First-principles data

[LAK on r2SCAN geometries] non-crystalline In-Ga oxide of metal composition In:Ga = 1:5, O atom (bonded to 3 Ga; 3.40 Å from the defect) at interstitial H (charge +1; as a hydroxyl; nearest metals Ga at 2.3 Å, Ga at 2.5 Å, Ga at 2.7 Å, In at 2.9 Å and In at 3.1 Å) (remark: such values missed their lab check; a learned potential made the glass): ¹⁷O QCC (C_Q) = 6.04 MHz
[LAK on r2SCAN geometries] amorphous 3:2:1 indium-gallium-zinc oxide, O atom (bonded to 2 In and 2 Ga; 2.38 Å from the defect) at interstitial H (charge -1; as a hydroxyl; nearest metals In at 2.6 Å, In at 2.6 Å, Ga at 2.7 Å, In at 2.7 Å and Ga at 3.0 Å) (remark: such values missed their lab check; a learned potential made the glass; it may ionize in a larger cell; metals trap two of the electrons, and in HSE06 such forms are almost never as stable as charge +1): ¹⁷O QCC (C_Q) = 2.50 MHz
[HSE06 on r2SCAN geometries] amorphous 1:3:6 indium-gallium-zinc oxide, O atom (bonded to 2 Ga and 1 Zn at 1.84 to 1.91 Å), defect-free, quenched sample 8 (remark: such values missed their lab check; a learned potential made the glass): ¹⁷O QCC (C_Q) = 5.92 MHz
[HSE06 on r2SCAN geometries] non-crystalline Ga-Zn oxide of metal composition Ga:Zn = 1:2, O atom (bonded to 2 Ga and 2 Zn at 1.92 to 2.04 Å), defect-free, quenched sample 6 (remark: such values missed their lab check; a learned potential made the glass): ¹⁷O QCC (C_Q) = 1.66 MHz
[HSE06 on r2SCAN geometries] amorphous In-Zn oxide (In:Zn = 2:1), O atom (bonded to 4 In at 2.11 to 2.32 Å), defect-free, quenched sample 6 (remark: such values missed their lab check; a learned potential made the glass): ¹⁷O QCC (C_Q) = 2.93 MHz
[DFT (r2SCAN)] non-crystalline In-Ga oxide of metal composition In:Ga = 1:2, O atom (neighbours Ga at 1.81 Å (which has 4 O), Ga at 1.85 Å (4 O), In at 2.15 Å (6 O); 3.62 Å from the defect) at an O vacancy with one H 2.7 Å away (charge -1; as H on metal; the missing O was bonded to 1 In and 2 Ga; the metals nearest to the vacant site are Ga at 0.8 Å, In at 2.3 Å, Ga at 2.8 Å, Ga at 3.2 Å and Ga at 3.5 Å) (remark: such values missed their lab check; a learned potential made the glass; metals trap two of the electrons, and in HSE06 such forms are almost never as stable as charge +1): ¹⁷O QCC (C_Q) = 5.18 MHz, quadrupolar asymmetry parameter ηQ = 0.11
[DFT (r2SCAN)] amorphous In-Ga-Zn oxide (In:Ga:Zn = 2:3:1), O atom (bonded to 2 In, 1 Ga and 1 Zn at 1.82 to 2.47 Å), defect-free, quenched sample 6 (remark: such values missed their lab check; a learned potential made the glass; the sign means little, as η is near 1): ¹⁷O QCC (C_Q) = 2.88 MHz, quadrupolar asymmetry parameter ηQ = 0.98
[HSE06 on r2SCAN geometries] amorphous In-Zn oxide (In:Zn = 1:2), O atom (bonded to 1 In and 3 Zn at 1.95 to 2.18 Å), defect-free, quenched sample 5 (remark: such values missed their lab check; a learned potential made the glass): ¹⁷O QCC (C_Q) = 1.99 MHz
[DFT (r2SCAN)] amorphous In-Ga-Zn oxide (In:Ga:Zn = 1:4:1), O atom (bonded to 1 In, 1 Ga and 1 Zn; 3.25 Å from the defect) at an O vacancy holding one H (charge +1; as H on metal; the missing O was bonded to 1 In and 2 Ga; nearest metals Ga at 2.1 Å, In at 2.5 Å, Ga at 2.6 Å, Ga at 3.2 Å and Ga at 3.4 Å) (remark: such values missed their lab check; a learned potential made the glass): ¹⁷O QCC (C_Q) = 5.60 MHz, quadrupolar asymmetry parameter ηQ = 0.43
[HSE06 on r2SCAN geometries] amorphous In-Ga oxide (In:Ga = 1:1), O atom (bonded to 2 In and 1 Ga; 3.90 Å from the defect) at an O vacancy (charge +2; the missing O was bonded to 1 In and 2 Ga; nearest metals Ga at 2.1 Å, In at 2.3 Å, Ga at 2.4 Å, Ga at 3.0 Å and In at 3.5 Å) (remark: such values missed their lab check; a learned potential made the glass): ¹⁷O QCC (C_Q) = 5.43 MHz
[LAK on r2SCAN geometries] non-crystalline Ga-Zn oxide of metal composition Ga:Zn = 2:1, O atom (bonded to 3 Ga; 3.67 Å from the defect) at an O vacancy (charge +2; the missing O was bonded to 3 Ga; nearest metals Ga at 1.7 Å, Ga at 1.9 Å, Ga at 2.5 Å, Ga at 3.3 Å and Zn at 3.3 Å) (remark: such values missed their lab check; a learned potential made the glass; includes a lasting rearrangement of the glass): ¹⁷O QCC (C_Q) = 3.37 MHz
[HSE06 on r2SCAN geometries] amorphous 2:1:2 indium-gallium-zinc oxide, O atom (bonded to 2 In, 1 Ga and 1 Zn at 1.82 to 2.53 Å), defect-free, quenched sample 5 (remark: such values missed their lab check; a learned potential made the glass): ¹⁷O QCC (C_Q) = 2.99 MHz
[LAK on r2SCAN geometries] amorphous In-Ga-Zn oxide (In:Ga:Zn = 10:1:1), O atom (bonded to 3 In; 2.85 Å from the defect) at an O vacancy (charge +2; the missing O was bonded to 3 In and 1 Ga; nearest metals Ga at 2.0 Å, In at 2.3 Å, In at 2.4 Å, In at 2.9 Å and In at 3.5 Å) (remark: such values missed their lab check; a learned potential made the glass; includes a lasting rearrangement of the glass): ¹⁷O QCC (C_Q) = 5.07 MHz
[DFT (r2SCAN)] amorphous Ga₂O₃ (a-Ga₂O₃), O atom (bonded to 3 Ga at 1.84 to 2.04 Å) (the lower in coupling of 2 such), defect-free, quenched sample 7 (remark: such values missed their lab check; a learned potential made the glass): ¹⁷O QCC (C_Q) = 4.68 MHz, quadrupolar asymmetry parameter ηQ = 0.57
[LAK on r2SCAN geometries] amorphous 1:1:2 indium-gallium-zinc oxide, O atom (bonded to 2 In and 1 Zn; 3.53 Å from the defect) at an O vacancy (charge 0; the missing O was bonded to 1 Ga and 2 Zn; nearest metals Zn at 1.6 Å, Ga at 1.6 Å, Zn at 2.1 Å, Zn at 3.3 Å and Ga at 3.3 Å) (remark: such values missed their lab check; a learned potential made the glass; includes a lasting rearrangement of the glass): ¹⁷O QCC (C_Q) = 4.99 MHz
[DFT (r2SCAN)] non-crystalline In-Zn oxide of metal composition In:Zn = 1:3, O atom (bonded to 1 In and 3 Zn; 3.86 Å from the defect) at interstitial H (charge +1; as a hydroxyl; nearest metals Zn at 2.4 Å, Zn at 2.5 Å, In at 2.6 Å, In at 2.7 Å and In at 2.7 Å) (remark: such values missed their lab check; a learned potential made the glass): ¹⁷O QCC (C_Q) = 2.09 MHz, quadrupolar asymmetry parameter ηQ = 0.43
[LAK on r2SCAN geometries] non-crystalline In-Zn oxide of metal composition In:Zn = 1:1, O atom (bonded to 3 In and 1 Zn; 3.85 Å from the defect) at interstitial H (charge -1; as H on metal; nearest metals Zn at 1.6 Å, In at 2.0 Å, In at 2.7 Å, Zn at 2.7 Å and Zn at 2.8 Å) (remark: such values missed their lab check; a learned potential made the glass; usually not the lowest form at this charge; includes a lasting rearrangement of the glass): ¹⁷O QCC (C_Q) = -2.19 MHz
[LAK on r2SCAN geometries] amorphous 5:1:6 indium-gallium-zinc oxide, O atom (neighbours Zn at 1.89 Å (which has 4 O), Ga at 1.95 Å (5 O), In at 2.14 Å (5 O); 2.35 Å from the defect) at interstitial H (charge -1; as H on metal; nearest metals Zn at 1.6 Å, In at 2.0 Å, Zn at 2.4 Å, Zn at 2.6 Å and Zn at 3.2 Å) (remark: such values missed their lab check; a learned potential made the glass; usually not the lowest form at this charge; includes a lasting rearrangement of the glass): ¹⁷O QCC (C_Q) = 3.77 MHz, quadrupolar asymmetry parameter ηQ = 0.64
[DFT (r2SCAN)] amorphous 2:1:3 indium-gallium-zinc oxide, O atom (bonded to 2 Ga and 1 Zn at 1.84 to 1.97 Å), defect-free, quenched sample 4 (remark: such values missed their lab check; a learned potential made the glass): ¹⁷O QCC (C_Q) = 4.74 MHz, quadrupolar asymmetry parameter ηQ = 0.51
[HSE06 on r2SCAN geometries] non-crystalline In-Zn oxide of metal composition In:Zn = 5:1, O atom (bonded to 4 In; 3.43 Å from the defect) at an O vacancy holding one H (charge +1; as H on metal; the missing O was bonded to 3 In; nearest metals In at 1.9 Å, In at 2.0 Å, In at 2.1 Å, In at 3.6 Å and In at 3.7 Å) (remark: such values missed their lab check; a learned potential made the glass): ¹⁷O QCC (C_Q) = -1.62 MHz
[DFT (r2SCAN)] amorphous In-Ga-Zn oxide (In:Ga:Zn = 1:2:1), O atom (bonded to 3 Ga and 1 Zn; 2.91 Å from the defect) at interstitial H (charge -1; as H on metal; nearest metals Ga at 1.5 Å, Ga at 2.6 Å, Ga at 2.8 Å, Ga at 3.4 Å and Zn at 3.4 Å) (remark: such values missed their lab check; a learned potential made the glass; usually not the lowest form at this charge; includes a lasting rearrangement of the glass): ¹⁷O QCC (C_Q) = 3.01 MHz, quadrupolar asymmetry parameter ηQ = 0.38
[LAK on r2SCAN geometries] non-crystalline Ga-Zn oxide of metal composition Ga:Zn = 5:1, O atom (bonded to 3 Ga; 2.71 Å from the defect) at an O vacancy holding two H (charge 0; as two H on metals; the missing O was bonded to 3 Ga; nearest metals Ga at 1.7 Å, Ga at 1.9 Å, Ga at 2.0 Å, Ga at 3.2 Å and Zn at 3.2 Å) (remark: such values missed their lab check; a learned potential made the glass; includes a lasting rearrangement of the glass): ¹⁷O QCC (C_Q) = 5.27 MHz
[LAK on r2SCAN geometries] non-crystalline Ga-Zn oxide of metal composition Ga:Zn = 1:5, O atom (bonded to 1 Ga and 2 Zn; 2.17 Å from the defect) at interstitial H (charge -1; as a hydroxyl; nearest metals Ga at 2.3 Å, Zn at 2.6 Å, Zn at 2.7 Å, Ga at 2.7 Å and Ga at 3.4 Å) (remark: such values missed their lab check; a learned potential made the glass; metals trap two of the electrons, and in HSE06 such forms are almost never as stable as charge +1): ¹⁷O QCC (C_Q) = 4.42 MHz
[HSE06 on r2SCAN geometries] amorphous In-Ga oxide (In:Ga = 2:1), O atom (bonded to 1 In and 2 Ga at 1.82 to 2.04 Å), defect-free, quenched sample 7 (remark: such values missed their lab check; a learned potential made the glass): ¹⁷O QCC (C_Q) = 5.99 MHz
[DFT (r2SCAN)] non-crystalline Ga-Zn oxide of metal composition Ga:Zn = 1:1, O atom (bonded to 4 Zn at 1.94 to 2.01 Å), defect-free, quenched sample 4 (remark: such values missed their lab check; a learned potential made the glass): ¹⁷O QCC (C_Q) = 2.69 MHz, quadrupolar asymmetry parameter ηQ = 0.61
[DFT (r2SCAN)] amorphous 1:3:2 indium-gallium-zinc oxide, O atom (bonded to 1 In, 1 Ga and 2 Zn; 2.87 Å from the defect) at interstitial H (charge +1; as a hydroxyl; nearest metals Ga at 2.4 Å, In at 2.5 Å, In at 2.5 Å, Zn at 2.7 Å and Ga at 2.9 Å) (remark: such values missed their lab check; a learned potential made the glass): ¹⁷O QCC (C_Q) = -3.58 MHz, quadrupolar asymmetry parameter ηQ = 0.58
[DFT (r2SCAN)] amorphous In-Ga-Zn oxide (In:Ga:Zn = 3:1:1), O atom (bonded to 2 In and 1 Ga; 2.52 Å from the defect) at an O vacancy holding two H (charge +2; as one H on metal and a hydroxyl; the missing O was bonded to 4 In; nearest metals In at 2.1 Å, In at 2.5 Å, In at 2.6 Å, In at 3.1 Å and In at 3.7 Å) (remark: such values missed their lab check; a learned potential made the glass): ¹⁷O QCC (C_Q) = 5.46 MHz, quadrupolar asymmetry parameter ηQ = 0.36
[LAK on r2SCAN geometries] amorphous In₂O₃ (a-In₂O₃), O atom (bonded to 3 In; 3.04 Å from the defect) at an O vacancy with one H 3.8 Å away (charge -1; as H on metal; the missing O was bonded to 3 In; the metals nearest to the vacant site are In at 1.8 Å, In at 1.9 Å, In at 2.2 Å, In at 3.5 Å and In at 3.5 Å) (remark: such values missed their lab check; a learned potential made the glass; it may ionize in a larger cell; metals trap two of the electrons, and in HSE06 such forms are almost never as stable as charge +1): ¹⁷O QCC (C_Q) = 4.74 MHz
[DFT (r2SCAN)] amorphous In-Ga-Zn oxide (In:Ga:Zn = 3:1:2), O atom (of a hydroxyl; neighbours Zn at 2.11 Å (which has 4 O), In at 2.17 Å (5 O), In at 2.34 Å (6 O); H at 0.980 Å; 0.98 Å from the defect) at interstitial H (charge +1; as a hydroxyl; nearest metals Zn at 2.4 Å, In at 2.5 Å, Zn at 2.7 Å, In at 2.8 Å and Ga at 2.8 Å) (remark: such values missed their lab check; a learned potential made the glass): ¹⁷O QCC (C_Q) = -5.56 MHz, quadrupolar asymmetry parameter ηQ = 0.69